Computed values

- (0001)-oriented rhombohedral CdCl2 surface in R-3m: r2SCAN+rVV10 E_surf 0.11 J/m2
- tetragonal HgBe4Te5 in I-4m2: r2SCAN+rVV10 average volume per atom 24.7 Å3/atom
- trigonal Sc15W8Ru24N12 in P-3: r2SCAN average volume per atom 13.4 Å3/atom
- tetragonal Ag3Be2AuSi2Se8 in P-4: HSE06 calculated band-gap energy 2.16 eV
- (001)-oriented orthorhombic SrAl3 surface in Cmcm: r2SCAN E_surf 0.93 J/m2
- triclinic LiCaSnCl5 in P1: HSE06 calculated Eg (direct) 4.33 eV, calculated energy gap including spin-orbit interaction 4.25 eV
- trigonal AlSi4C4N in P3m1: r2SCAN shear modulus G 181 GPa, elastic modulus 428 GPa
- tetragonal LuCu2InTe4 in I-4: r2SCAN ΔEf -0.56 eV/atom
- orthorhombic LuCrO3: r2SCAN+U bulk modulus K 214 GPa
- tetragonal Mg6SeS5 in P-4m2: HSE06 total magnetic moment per atom 0.00 μ_B/atom
- tetragonal TiNi11Be8 in P4/mmm: r2SCAN total magnetic moment per atom 0.00 μ_B/atom
- AgGaGe2P4 in I-4: r2SCAN ΔEf -0.14 eV/atom